DFT results

KLaHf2S6 (space group Pmc21) was studied in r2SCAN+rVV10, where its bulk modulus equals 78 GPa.
Within r2SCAN+U, trigonal Sr₅V₃O₁₃ (space group P3̄, No. 147) is found to have a magnetic moment per atom of 0.00 Bohr magnetons per atom.